Calculated properties

B in bcc Mo (at the Σ7 (321)[-111] STGB), solute coverage of 1.08 nm⁻² by RPBE (remark: the same calculation in r2SCAN missed its lab check) -> ΔE_seg of the lowest-energy segregation site vs. the most stable bulk Mo site (negative = favourable) -2.60 eV